Calculated properties

We ran r2SCAN+rVV10 with HSE06 band edges on the rhombohedral As (0001)/cubic K2SiF6 (111) interface (remark: this method failed a lab check: a barrier's change between two metals on one substrate) and found that its n-type SBH is 4.64 eV and its p-type SBH is 5.57 eV.

We ran r2SCAN+rVV10 with HSE06 band edges on the hexagonal Hf2S (0001)/monoclinic Ta2O5 (111) interface (remark: this method failed a lab check: a barrier's change between two metals on one substrate) and found that its n-type SBH is 0.365 eV and its p-type SBH is 4.32 eV.

When the As (0001)/monolayer MoS2 junction is calculated with r2SCAN+rVV10 with HSE06 band edges (remark: this method failed a lab check: a barrier's change between two contacts, against spectra), the n-type SBH is 0.245 eV and the p-type SBH is 1.83 eV.

We ran r2SCAN+rVV10 with HSE06 band edges on the face-centered cubic Au (111)/monoclinic HfZrO4 (102) [ferroelectric hafnia (210)] interface (remark: this method failed a lab check: a barrier's change between two metals on one substrate) and found that its n-type SBH is 2.80 eV and its p-type SBH is 2.92 eV.

We ran r2SCAN+rVV10 with HSE06 band edges on the 3C-Ag (110)/orthorhombic Ag2SiO3 (001) interface (remark: this method failed a lab check: a barrier's change between two metals on one substrate) and found that its n-type SBH is 0.411 eV and its p-type SBH is 1.61 eV.

We ran r2SCAN+rVV10 with HSE06 band edges on the body-centered cubic Nb (110)/monoclinic InTaO4 (010) interface (remark: this method failed a lab check: a barrier's change between two metals on one substrate) and found that its n-type SBH is 1.01 eV and its p-type SBH is 4.35 eV.

We ran r2SCAN+rVV10 with HSE06 band edges on the VTe2/monolayer WS2 junction (remark: this method failed a lab check: a barrier's change between two contacts, against spectra) and found that its n-type SBH is 1.05 eV and its p-type SBH is 1.02 eV.

We ran r2SCAN+rVV10 with HSE06 band edges on the rhombohedral Bi (01-15)/tetragonal PbTiO3 (100) interface (remark: this method failed a lab check: a barrier's change between two metals on one substrate) and found that its n-type SBH is 0.815 eV and its p-type SBH is 2.04 eV.